Calculated properties

SiO₂/Si(001) (model 3), Si atom (bonded to 1 Cl at 2.07 Å and 3 Si at 2.30 to 2.37 Å; bonded to the added Cl; 0.9 Å into the Si from the interface) at a Si dangling bond (backed by three Si, a centre of the Pb family) with added Cl (charge 0; 0.2 Å into the Si from the interface) in a stack by HSE06 ΔSCF (remark: atoms' shifts narrowly missed their lab check; one small model of the interface; the frozen core made Si's shifts 12% too large in test molecules) => core-level Si 2p binding-energy shift (relative to the same atom without the defect) 0.72 eV
free-standing Hf₀.₅Zr₀.₅O₂ slab (parent phase: polar orthorhombic Pca21, orientation: (001), cation layers: 6), polar axis c, Hf and Zr in alternate planes, 1×2 cell, with 2 × (OH⁻ added on the positive face and H⁺ added on the negative face), doped with 1 Si for Hf per 53 Å² cell, dopants in the outermost cation layer at the polarization's positive face by r2SCAN+rVV10 (remark: this method missed its lab check; the doped film is only metastable with the dopants in the middle) => segregation energy from the film's middle (negative if favorable) -1.275 eV per Si
bare Si(100)-p(2×2) buckled-dimer surface, etch step NF3(g) → F (on 1 Si) + NF2 (on 1 Si) (NF3 breaking its N-F bond), 1.18 nm² surface cell by HSE06-D3(BJ)//r2SCAN+rVV10 (remark: not checked against measurements) => adsorption energy before reaction (negative if bound) -0.19 eV, reaction energy (from the separated reactants to the product) -4.54 eV
dissociation of adsorbed SiCl₂F₂ into adsorbed SiCl₂F and adsorbed F on the Si-terminated (021) surface of C49-TiSi₂ (indexed with a < c < b) by rev-vdW-DF2 (remark: not checked against measurements) => reaction energy (each species adsorbed separately) -0.53 eV